Simulation summary

crystal; space group; functional; result
Sn₃Pt₂NiSc₃; P-62m; r2SCAN; "occupation n_3d per Sc atom 1.8; scandium 3d band centre (filled states only, Fermi level at zero) -2.62 eV; occupation n_3d per Ni atom 8.9; nickel 3d band centre (filled states only, Fermi level at zero) -2.48 eV; occupation n_5d per Pt atom 9.0; platinum 5d band centre (filled states only, Fermi level at zero) -3.89 eV"
basic lead chromate; C2/m; r2SCAN; "occupation n_6s per Pb atom 1.8; DOS-weighted average of E − E_VBM over occupied Pb 6s states -5.38 eV; occupation n_6p per Pb atom 0.9; DOS-weighted average of E − E_VBM over occupied Pb 6p states -2.85 eV; occupation n_3d per Cr atom 3.9; DOS-weighted average of E − E_VBM over occupied Cr 3d states -4.42 eV"
CH4CsN3; Pnma; r2SCAN+rVV10; "occupation n_5p per Cs atom 6.0; DOS-weighted average of E − E_VBM over occupied Cs 5p states -7.75 eV; occupation n_2p per C atom 1.8; DOS-weighted average of E − E_VBM over occupied C 2p states -5.72 eV; occupation n_2p per N atom 4.2; DOS-weighted average of E − E_VBM over occupied N 2p states -3.73 eV"
NpCd₂MgO₆; P2₁/c; r2SCAN+U; "occupation n_2p per O atom 4.9; DOS-weighted average of E − E_VBM over occupied O 2p states -2.15 eV"
CoTi₃V₂P₆O₂₄; P1; r2SCAN+U; "occupation n_3d per Co atom 7.2; DOS-weighted average of E − E_VBM over occupied Co 3d states -3.00 eV; occupation n_3d per Ti atom 1.9; DOS-weighted average of E − E_VBM over occupied Ti 3d states -6.16 eV; occupation n_3d per V atom 3.4; DOS-weighted average of E − E_VBM over occupied V 3d states -0.86 eV"
Ir₃RhCa₂Ge₄; P-4m2; r2SCAN; "occupation n_4d per Rh atom 8.5; rhodium 4d band centre (filled states only, Fermi level at zero) -2.86 eV; occupation n_5d per Ir atom 8.2; iridium 5d band centre (filled states only, Fermi level at zero) -3.09 eV; occupation n_4s per Ge atom 1.5; germanium 4s band centre (filled states only, Fermi level at zero) -9.49 eV"
6H-perovskite Ru₂CdBa₃O₉; -; r2SCAN; "occupation n_5p per Ba atom 5.9; DOS-weighted average of E − E_VBM over occupied Ba 5p states -11.44 eV; occupation n_4d per Cd atom 9.9; DOS-weighted average of E − E_VBM over occupied Cd 4d states -7.02 eV; occupation n_4d per Ru atom 5.6; DOS-weighted average of E − E_VBM over occupied Ru 4d states -4.11 eV"
C₁₄H₁₅ClO₂; P2₁; r2SCAN+rVV10; "occupation n_3p per Cl atom 5.1; DOS-weighted average of E − E_VBM over occupied Cl 3p states -2.92 eV"
Dy2Cu(SO4)2(TeO3)2; P-1; r2SCAN+U; "occupation n_5d per Dy atom 1.1; DOS-weighted average of E − E_VBM over occupied Dy 5d states -3.61 eV; occupation n_3d per Cu atom 9.2; DOS-weighted average of E − E_VBM over occupied Cu 3d states -2.90 eV; occupation n_5s per Te atom 1.4; DOS-weighted average of E − E_VBM over occupied Te 5s states -7.82 eV"
Zn₃CdCs₂F₁₂; R-3m; r2SCAN; "occupation n_2p per F atom 5.7; fluorine 2p band centre (filled states only, Fermi level at zero) -2.23 eV"
EuCl3; P21/m; r2SCAN+rVV10; "occupation n_5d per Eu atom 1.6; occupation n_4f per Eu atom 6.3; DOS-weighted average of E − E_VBM over occupied Eu 4f states -1.06 eV; occupation n_3p per Cl atom 5.3; DOS-weighted average of E − E_VBM over occupied Cl 3p states -1.66 eV"
La6Ge2VS14; P3; r2SCAN; "occupation n_3d per V atom 3.7; DOS-weighted average of E − E_VBM over occupied V 3d states -0.99 eV; occupation n_3p per S atom 4.6; DOS-weighted average of E − E_VBM over occupied S 3p states -3.07 eV"
NpKN₂; C2/m; r2SCAN; "occupation n_3p per K atom 6.0; DOS-weighted average of E − E_VBM over occupied K 3p states -14.71 eV; occupation n_6d per Np atom 1.8; DOS-weighted average of E − E_VBM over occupied Np 6d states -3.25 eV; occupation n_5f per Np atom 4.0; DOS-weighted average of E − E_VBM over occupied Np 5f states -0.96 eV"
MnKCs₂Cl₆; I4/mmm; r2SCAN+U+rVV10; "occupation n_5p per Cs atom 6.0; DOS-weighted average of E − E_VBM over occupied Cs 5p states -6.70 eV; occupation n_3p per K atom 6.0; DOS-weighted average of E − E_VBM over occupied K 3p states -11.91 eV; occupation n_3d per Mn atom 5.0; DOS-weighted average of E − E_VBM over occupied Mn 3d states -3.87 eV"
Ca2Pd4CuGa3; P-4m2; r2SCAN; "occupation n_4p per Ga atom 2.4; gallium 4p band centre (filled states only, Fermi level at zero) -2.93 eV"
Re₁₃Ce₈B₁₂; R-3m; r2SCAN; "occupation n_2p per B atom 2.4; boron 2p band centre (filled states only, Fermi level at zero) -4.29 eV"
C7H6CuIN4; P-1; r2SCAN+rVV10; "occupation n_1s per H atom 0.6; DOS-weighted average of E − E_VBM over occupied H 1s states -7.61 eV; occupation n_5p per I atom 5.6; DOS-weighted average of E − E_VBM over occupied I 5p states -2.27 eV"
TlUBr4; C2/c; r2SCAN+U; "occupation n_4p per Br atom 5.3; DOS-weighted average of E − E_VBM over occupied Br 4p states -3.05 eV"
Al₂NiLu; Cmcm; r2SCAN; "occupation n_5d per Lu atom 2.3; lutetium 5d band centre (filled states only, Fermi level at zero) -2.49 eV; occupation n_4f per Lu atom 14; lutetium 4f band centre (filled states only, Fermi level at zero) -4.67 eV; occupation n_3d per Ni atom 8.9; nickel 3d band centre (filled states only, Fermi level at zero) -2.23 eV"
VMnFeCo; F-43m; r2SCAN; "occupation n_3d per Co atom 7.8; cobalt 3d band centre (filled states only, Fermi level at zero) -2.38 eV"
Dy₃SbO₃; C2/m; r2SCAN; "occupation n_2p per O atom 4.9; DOS-weighted average of E − E_VBM over occupied O 2p states -5.61 eV"
CdYLiBr₆; P-31c; r2SCAN+rVV10; "occupation n_4d per Y atom 1.7; occupation n_4d per Cd atom 10; DOS-weighted average of E − E_VBM over occupied Cd 4d states -7.11 eV; occupation n_4p per Br atom 5.5; DOS-weighted average of E − E_VBM over occupied Br 4p states -1.42 eV"
RhTi₂C; R-3m; r2SCAN; "occupation n_3d per Ti atom 2.8; titanium 3d band centre (filled states only, Fermi level at zero) -2.64 eV; occupation n_4d per Rh atom 8.4; rhodium 4d band centre (filled states only, Fermi level at zero) -2.77 eV; occupation n_2p per C atom 3.3; carbon 2p band centre (filled states only, Fermi level at zero) -3.53 eV"
AlIr₂Co₂Mn₂Si; P-4m2; r2SCAN; "occupation n_3p per Al atom 2.5; aluminum 3p band centre (filled states only, Fermi level at zero) -4.00 eV; occupation n_3p per Si atom 3.0; silicon 3p band centre (filled states only, Fermi level at zero) -4.85 eV"
Ba₅As₂O₁₂S₂; Pm; r2SCAN; "occupation n_5p per Ba atom 5.9; DOS-weighted average of E − E_VBM over occupied Ba 5p states -12.10 eV; occupation n_4s per As atom 0.5; DOS-weighted average of E − E_VBM over occupied As 4s states -9.26 eV; occupation n_4p per As atom 1.2; DOS-weighted average of E − E_VBM over occupied As 4p states -5.90 eV"
Al₁₀Ge₂O₁₉; Cmc2₁; r2SCAN; "occupation n_3p per Al atom 0.7; DOS-weighted average of E − E_VBM over occupied Al 3p states -4.34 eV; occupation n_4s per Ge atom 0.6; DOS-weighted average of E − E_VBM over occupied Ge 4s states -9.09 eV; occupation n_4p per Ge atom 1.0; DOS-weighted average of E − E_VBM over occupied Ge 4p states -6.01 eV"
YLa₃S₆; R-3; r2SCAN+rVV10; "occupation n_5d per La atom 1.7; occupation n_4f per La atom 0.2; DOS-weighted average of E − E_VBM over occupied La 4f states -0.92 eV; occupation n_4d per Y atom 1.8; occupation n_3p per S atom 4.8; DOS-weighted average of E − E_VBM over occupied S 3p states -1.34 eV"
AgCu₂Y₃; P4/mmm; r2SCAN; "occupation n_4d per Y atom 2.2; yttrium 4d band centre (filled states only, Fermi level at zero) -1.91 eV; occupation n_3d per Cu atom 9.7; copper 3d band centre (filled states only, Fermi level at zero) -3.12 eV; occupation n_4d per Ag atom 9.7; silver 4d band centre (filled states only, Fermi level at zero) -5.31 eV"
MgLi₂SbS₄; Imma; r2SCAN; "occupation n_5s per Sb atom 1.7; antimony 5s band centre (filled states only, Fermi level at zero) -9.31 eV; occupation n_5p per Sb atom 2.3; occupation n_3p per S atom 5.0; sulfur 3p band centre (filled states only, Fermi level at zero) -2.87 eV"
In₃Au₆Ca₂; Cmmm; r2SCAN; "occupation n_5d per Au atom 9.7; gold 5d band centre (filled states only, Fermi level at zero) -4.62 eV; occupation n_5s per In atom 1.5; indium 5s band centre (filled states only, Fermi level at zero) -5.12 eV; occupation n_5p per In atom 2.1; indium 5p band centre (filled states only, Fermi level at zero) -3.28 eV"
Ba3Cu2In9; Immm; r2SCAN; "occupation n_5p per Ba atom 5.9; barium 5p band centre (filled states only, Fermi level at zero) -13.80 eV; occupation n_3d per Cu atom 9.8; copper 3d band centre (filled states only, Fermi level at zero) -2.76 eV; occupation n_5s per In atom 1.2; indium 5s band centre (filled states only, Fermi level at zero) -5.55 eV"
Ga₄Pt₂Zr₃; C2/m; r2SCAN; "occupation n_4d per Zr atom 3.1; zirconium 4d band centre (filled states only, Fermi level at zero) -2.55 eV; occupation n_5d per Pt atom 8.8; platinum 5d band centre (filled states only, Fermi level at zero) -4.21 eV; occupation n_4s per Ga atom 1.1; gallium 4s band centre (filled states only, Fermi level at zero) -7.38 eV"